Simulation summary

| formula | symmetry | case | method | remark | result |
|---|---|---|---|---|---|
| tetragonal PbTiO$_3$ | P4mm | C-for-O substitution, at the 2c position, 2 × Ti at ⟨d⟩ = 1.97 Å | DD-RSH-CAM | - | nearest-neighbour C–O distance, charge state +4 1.26 Å; C displacement from the ideal lattice site, charge state +4 0.83 Å; nearest-neighbour C–Ti distance, charge state -2 1.98 Å; C displacement from the ideal lattice site, charge state -2 0.16 Å |
| monoclinic ordered Hf$_{0.5}$Zr$_{0.5}$O$_2$ | P2$_1$ | C-for-O substitution, chemically ordered alloy, host site 2a with 2 Zr/2 Hf/4 O coordination, d$_{avg}$ = 2.38 Å | r²SCAN | this charge state isn't settled | nearest-neighbour C–O distance, charge state +6 1.38 Å; C displacement from the ideal lattice site, charge state +6 1.87 Å; nearest-neighbour C–O distance, charge state +4 1.42 Å; C displacement from the ideal lattice site, charge state +4 1.43 Å; nearest-neighbour C–O distance, charge state +3 1.40 Å; C displacement from the ideal lattice site, charge state +3 1.51 Å |
| polar orthorhombic ZrO$_2$ | - | C-for-O substitution, 4a site, nearest neighbours 3 Zr + 1 O, d$_{avg}$ = 2.23 Å | HSE06 | - | nearest-neighbour C–O distance, charge state +4 1.29 Å; C displacement from the ideal lattice site, charge state +4 1.81 Å; nearest-neighbour C–O distance, charge state +3 1.37 Å; C displacement from the ideal lattice site, charge state +3 1.59 Å; nearest-neighbour C–O distance, charge state +2 1.44 Å; C displacement from the ideal lattice site, charge state +2 1.59 Å |
| monoclinic Ga$_2$O$_3$ | - | C interstitial | HSE06 | - | nearest-neighbour C–O distance, charge state +4 1.24 Å; nearest-neighbour C–O distance, charge state +2 1.25 Å; nearest-neighbour C–O distance, charge state 0 1.25 Å |